{"compound": "wurtzite GaN", "space_group": "P6₃mc", "system": "Zn-F pair (Zn_Ga–Fᵢ), charge -1, spin 1/2, about Cs symmetry, nucleus: Ga with 4 N at 1.94 to 1.96 Å, 1.94 Å from the atom with the most spin, mean of 2 alike", "method": "DD-PBE0 on HSE06 geometries", "remark": "the isotropic part lacks core polarization", "Fermi contact term for ⁶⁹Ga [MHz]": -73.1, "axial hyperfine coupling constant b of ⁶⁹Ga (with A∥ = a + 2b) [MHz]": -1.70}